With r2SCAN, we obtain for La₃InO₆ (No. 206) a magnetization M of 0.00 μ_B/atom.
Calculations on FeGaO₃ (No. 12) with r2SCAN+U yield a volume of 10.9 Å³/atom.
With r2SCAN, we obtain for UPtGe (No. 160) a calculated bandgap energy of 0.00 eV.
With r2SCAN, we obtain for CuAu (No. 51) a density of 14.88 g/cm^3, a decomposition energy (negative if stable) of -4 meV/atom, a cohesive energy Ec of 3.71 eV/atom and a Fermi-level density of states of 0.30 per eV per atom. Measurements on CuAu (tetra-auricupride, P4/mmm) find a density of 15.03 g/cm³.
With r2SCAN, we obtain for the (010) surface of Si₅O₄N₄ (No. 26) a surface energy γ of 1.79 J/m2.
Calculations on the (202̄1) surface of RaIr₂P₂ (No. 154) with r2SCAN (remark: may be polar) yield a surface energy γ of 0.92 J/m2.
Calculations on Ba2Pa2Hf2SbN6 (I4/mmm) with r2SCAN+rVV10 yield a volume of 18.2 Å³/atom.
Calculations on NaSr₂Y₂Os₆Si₆ (No. 139) with r2SCAN yield an area-weighted mean surface energy from the Wulff construction of 0.68 J/m2, a largest {hkl} Wulff area fraction of 74 %, a flatness of the equilibrium crystal habit of 5.48, an elongation ratio of the Wulff shape of 1, a sphericity (Wulff construction) of 0.60 and a formation energy at a particle size of 5 nm of -0.455 eV/atom.
Calculations on the (121̄) surface of RaGe₂O₅ (No. 2) with HSE06, as a correction to r2SCAN (remark: a learned potential puts a cut that couldn't be used 0.07 J/m² lower) yield a HSE06 ionisation potential (IP) for the lowest-energy facet of 6.95 eV and a HSE06 electron affinity of 2.37 eV.
Calculations on Cu₃VO₄ (No. 31) with r2SCAN+U yield a density of 5.71 g/cm^3 and a decomposition energy (negative if stable) of 35 meV/atom.
With r2SCAN, we obtain for the (120) surface of Li₂Pt₃Cu₂ (No. 72) a surface energy γ of 1.17 J/m2.
With r2SCAN, we obtain for LiHgAl₃Si₃O₁₂ (No. 2) a B0 of 139 GPa.
With r2SCAN, we obtain for CsPt₅SnTe₂ (No. 123) a calculated bandgap energy of 0.00 eV.
With r2SCAN, we obtain for BaLa₂Hf₆N₉ (No. 12) a magnetization M of 0.00 μ_B/atom.
Calculations on KCa23Zr3TaO32 (Amm2) with r2SCAN0 yield a density of 3.69 g/cm^3 and a decomposition energy (negative if stable) of 21 meV/atom.
With r2SCAN, we obtain for TaW3Ir4 (Pmm2) a density of 20.61 g/cm^3, a decomposition energy (negative if stable) of 88 meV/atom, a cohesive energy Ec of 7.91 eV/atom and a Fermi-level density of states of 0.68 per eV per atom.
With r2SCAN, we obtain for the dilute limit of As doping in Co₄Ge₅ (No. 116) an As solution energy E_sol of -0.17 eV, a solution energy of As at the solubility limit of 0.14 eV, a volume change per As solute atom of -0.8 Å3 and an enthalpy of solution at saturation relative to that from the pure element of 0.31 eV.
With r2SCAN, we obtain for the (112̄0) surface of Hf₂MnAl₃ (No. 166) a surface energy γ of 1.95 J/m2.
Calculations on CuReCl₄ (No. 194) with r2SCAN+rVV10 yield a calculated bandgap energy of 0.64 eV.
Calculations on Ca₃Zr₅O₁₃ (No. 2) with r2SCAN yield a formation energy per atom of -3.56 eV/atom.
With r2SCAN, we obtain for Sc₂Hf₃N₆ (No. 12) a B0 of 198 GPa.
With r2SCAN+rVV10, we obtain for the (101̄2) surface of K₂Ag (No. 194) a surface energy γ of 0.07 J/m2.
Calculations on Na5Ca7Co4N12 (Pm) with PBEsol yield a formation energy per atom of -0.45 eV/atom.
With r2SCAN, we obtain for CaFe₂AsN (No. 63) a B0 of 106 GPa.